Within DFT (r2SCAN), the (101̄) surface of triclinic Mn₄Al₁₁ is found to have a surface energy γ of 1.41 J/m2.

the mercury tungsten nitride HgWN₂ in P6₃/mmc was studied in Boltzmann equation in r2SCAN, where its off-diagonal share of the lattice thermal conductivity at 300 K from r2SCAN Boltzmann transport equals 0.19 % and its mean relative spectral width of the phonon modes at 300 K from Boltzmann transport theory at the r²SCAN level equals 0.45 %.

the Ho-Mn-Al compound HoMnAl in Imma was studied in r2SCAN+DMFT at 600 K with a fixed double counting, paramagnetic, with an assumed rate for phonons, where its ρ_DMFT(600 K) equals 149 μΩ cm and its S (DMFT, 600 K) equals 0.3 uV/K.

Mn5Si3-type Y₅Si₃ was studied in DFT (r2SCAN), where its hyperbolic bandwidth equals 0.00 eV, its C* value in CIELAB colour space equals 3, its L* equals 73, its a* (redness/greenness) equals 2, its b* (yellowness/blueness) equals -2 and its plasma energy (minimum over polarisation directions) equals 1.73 eV.